Calculated properties

reaction Ru(CH2CHCHCH2)(PhEt)* → Ru(PhEt)* + CH2CHCHCH2* on Ru(0001) precovered with 3.8 NH per nm², 1.59 nm² cell, PhEt: ethylbenzene by r²SCAN+rVV10//rev-vdW-DF2 (remark: the same calculation in rev-vdW-DF2 missed its lab check on clean surfaces' barriers; the barrier may be far too high, as the path may not begin at the reactant's lowest pose; DFT didn't follow the whole path) -> transition-state level on the energy profile, with the gas-phase reactant as zero -1.89 eV, transition-state destabilization relative to the clean surface, both energies referenced to the gas (positive = less stable) 1.56 eV
bond scission in SiBr4* yielding SiBr3* + Br* on Si-terminated Mo3Si(110) after adsorption of an additional 11.8 Si atoms nm⁻², 1.35 nm² surface supercell by RPBE//rev-vdW-DF2 (remark: the saddle is mainly another motion than the bond's breaking) -> transition-state level on the energy profile, with the gas-phase reactant as zero 0.77 eV